formula & space group & system & functional & remark & result \\
\hline
CsPbBr₃ & Amm2 & - & GW (G0W0@PBE) & - & computed band gap 2.85 eV \\
hawleyite (CdS) & - & (110) plane strained biaxially by -1.5% & DFT (PBEsol) & - & lowest optical phonon at the zone centre (negative if imaginary) 238.2 cm⁻¹ \\
Ba2Fe4P3Br3 & Amm2 & -1.5% uniaxial strain along [100] & PET-OMat-S (machine-learned potential) & - & energy relative to the unstrained cell 0.961 meV/atom; uniaxial stress, positive in tension -0.880 GPa \\
NdRh2As2 & P4/nmm & - & WC & doubtful & density of states within about 0.2 eV of the Fermi level 1.932 states/eV per atom; spin polarisation near the Fermi level 68.54 % \\
K4ZnP2 & R-3m & +4.5% shear strain between [0001] and [1-100] & SCAN & - & electron effective mass 0.29 electron masses \\
ordered LiTa₀.₅Nb₀.₅O₃ & R3 & - & GW (G0W0@PBE) & - & computed smallest direct gap 5.079 eV \\
PtAgCuAl & Pmmm & (001) plane strained biaxially by +1% & DFT (PBEsol) & doubtful & strain normal to the (001) plane -1.200 % \\
GaAlAsSb & P3m1 & - & DFT (PBEsol) & - & lattice constant a 4.160 Å; lattice constant c 6.865 Å; density 4.734 g/cm³; mean distance to the nearest neighbour 2.516 Å; shortest distance from Al to its first shell of neighbours 2.513 Å; longest distance from Al to its first shell of neighbours 2.670 Å \\
CuPt-ordered GaP₀.₅As₀.₅ & - & - & DFT (PBEsol) & - & volume 21.8 Å³ per atom \\
Sn₃Sb & Pmmm & - & DFT-LDA & - & lowest optical phonon at the zone centre (negative if imaginary) 18.46 cm⁻¹ \\
MnFeNi₂ & Pmmm & (010) plane strained biaxially by +0.75% & DFT (PBEsol) & - & lattice constant a 2.495 Å; lattice constant b 3.508 Å; lattice constant c 4.986 Å; density 8.680 g/cm³; mean distance to the nearest neighbour 2.471 Å; shortest distance from Fe to its first shell of neighbours 2.478 Å \\
CaMgZn₄As₄ & P2/m & - & DFT (PBEsol) & doubtful: the gap is so narrow that the bands may be crossed or inverted & computed band gap 0.06 eV \\